Simulation summary

Crystal, Case, Method, Remark, Result
am-SiO2 with a surface OH concentration of 4.1 per nm², "O atom (bonded to C and Ti; one of 3 alike) of intact adsorbed Ti(OMe)4, θ = 0.69 nm⁻²", r2SCAN ΔSCF on r2SCAN+rVV10 geometries, "its lab check passed, but had no case like this; one small patch, and a learned potential made the glass; the surface is metastable, as it has a lower form", "O 1s binding energy (referenced to the vacuum level of the adsorbate-free surface, calibrated to one measured line) 537.17 eV; ΔBE(O 1s) vs. the substrate peak -1.03 eV; ΔBE_initial(O 1s) vs. substrate peak -0.30 eV; O 1s core-level shift from the substrate line (final-state part only) -0.73 eV"
amorphous Al2O3 with 7.2 OH per nm², "surface O atom (bonded to H and Al, and to Al of the adsorbate; level with the adsorbate-free surface's top heavy atom) beside intact adsorbed Al(NMe2)3, coverage 0.90 per nm²", r2SCAN ΔSCF on r2SCAN+rVV10 geometries, "its lab check passed, but had no case like this; one small patch, and a learned potential made the glass; the surface is metastable, as it has a lower form; at best metastable, as a reacted form is lower; a bond of the surface opens", "O 1s binding energy (referenced to the vacuum level of the adsorbate-free surface, calibrated to one measured line) 538.23 eV; ΔBE(O 1s) vs. the substrate peak 2.20 eV; ΔBE_initial(O 1s) vs. substrate peak 1.43 eV; O 1s core-level shift from the substrate line (final-state part only) 0.77 eV"
bare Mo(110), "O atom (bonded to C, and to Mo of the surface; accepting an H bond from O) of intact adsorbed acetylacetone (enol), coverage 0.89 per nm²", r2SCAN ΔSCF on r2SCAN+rVV10 geometries, "its lab check passed, but had no case like this", "binding energy of the O 1s photoemission line (zero at the Fermi level, calibrated using one measured line) 531.17 eV"
am-HfO2 with a surface OH concentration of 6.7 per nm², "surface O atom (bonded to H and Hf; accepting an H bond from O, donating an H bond to O; 1.5 Å below the surface's top heavy atom; one of 2 alike)", r2SCAN ΔSCF on r2SCAN+rVV10 geometries, "its lab check passed, but had no case like this; one small patch, and a learned potential made the glass", "O 1s core ionization energy (vacuum-level reference, calibrated using one measured peak) 535.20 eV; ΔBE(O 1s) vs. the substrate peak 0.85 eV; ΔBE_initial(O 1s) vs. substrate peak -0.16 eV; O 1s core-level shift from the substrate line (final-state part only) 1.01 eV"